Calculated properties

formula & space group & case & method & remark & result \\
\hline
NbBa2BiO6 & P4/mmm & - & GGA-PBEsol & - & density of states within about 0.2 eV of the Fermi energy 0.131 states/eV per atom \\
WO2 & P42/mnm & on the lattice of RuO2 & r²SCAN & - & density of states within about 0.2 eV of the Fermi energy 0.746 states/eV per atom \\
GaZn3Ni3Sb & Amm2 & - & r²SCAN & - & density of states within about 0.2 eV of the Fermi energy 0.391 states/eV per atom \\
PdAuSn8 & C222 & +2% biaxial strain in the (001) plane, other dimensions held & GGA-PBEsol & doubtful: the k-mesh, or the interpolation on it, may be too coarse & density of states within about 0.2 eV of the Fermi energy 0.423 states/eV per atom \\
Fe4CoPd & Pm & - & PW91 & - & density of states within about 0.2 eV of the Fermi energy 0.858 states/eV per atom; DOS spin polarization near EF -32.12 %; largest local magnetic moment (spin contribution) 2.673 μ_B \\
CdGeAs4O2 & P-6m2 & - & GGA-PBEsol & - & density of states within about 0.2 eV of the Fermi energy 0.387 states/eV per atom \\
Sn3Si2C3 & P3m1 & on the lattice of Ge3Si2C3 & GGA-PBE & - & density of states within about 0.2 eV of the Fermi energy 0.241 states/eV per atom \\
Mo5W & P4/mmm & -2.4% uniaxial strain along [001] & GGA-PBEsol & - & density of states within about 0.2 eV of the Fermi energy 0.575 states/eV per atom; energy relative to the unstrained structure 12.20 meV per atom; uniaxial tensile stress (negative in compression) -10.79 GPa \\